Simulation summary

1. SrAuGa₄ (#63): r2SCAN meta-GGA density of states at the Fermi level 0.24 per eV per atom
2. Mg4AlSn (P4/mmm): r2SCAN meta-GGA density of states at the Fermi level 0.33 per eV per atom